Computed values

HSE06 run on ZrO₂ [P4₂/nmc], Sb on the Zr site finished: nearest-neighbor Sb-O distance (charge state +1) = 1.93 Å, Sb displacement from the ideal lattice site, charge state +1 = 0.24 Å, nearest-neighbor Sb-O distance (charge state -1) = 2.21 Å, Sb displacement from the ideal lattice site, charge state -1 = 0.03 Å
r2SCAN run on B-Ta2O5 [C2/c], Sb on Ta's site finished: nearest-neighbor Sb-O distance (charge state +1) = 1.94 Å, Sb displacement from the ideal lattice site, charge state +1 = 0.17 Å, nearest-neighbor Sb-O distance (charge state 0) = 1.91 Å, Sb displacement from the ideal lattice site, charge state 0 = 0.10 Å, nearest-neighbor Sb-O distance (charge state -2) = 1.99 Å, Sb displacement from the ideal lattice site, charge state -2 = 0.12 Å
DD-RSH-CAM run on B-Nb2O5 [C2/c], Sb on Nb's site (remark: this charge state isn't settled) finished: nearest-neighbor Sb-O distance (charge state +2) = 1.87 Å, Sb displacement from the ideal lattice site, charge state +2 = 0.19 Å, nearest-neighbor Sb-O distance (charge state +1) = 1.93 Å, Sb displacement from the ideal lattice site, charge state +1 = 0.25 Å, nearest-neighbor Sb-O distance (charge state 0) = 1.90 Å, Sb displacement from the ideal lattice site, charge state 0 = 0.14 Å